First-principles data

SevenNet-0+D3(BJ) (machine-learned potential) run on In2BiSbS2 (Cm, no. 8), ε = -3% along [010], all other strain components zero finished: lowest zone-center optical phonon frequency (negative if imaginary) = 22.16 cm^-1